[ωB97X-D3(BJ)] the transition state of the gas-phase ligand exchange WBr5 + BCl3 → WBr4Cl + BBrCl2, doublet path, step 1 of 2: W–Br distance (bond broken in the reaction) = 2.51 angstrom, W–Br Mayer BO (bond cleaved in the reaction) = 0.88, B–Cl distance (bond broken in the reaction) = 1.83 angstrom, B–Cl Mayer BO (bond cleaved in the reaction) = 1.03, W-Cl bond distance (bond that forms during the reaction) = 2.67 angstrom, MBO(W–Cl) for the bond formed during the reaction = 0.36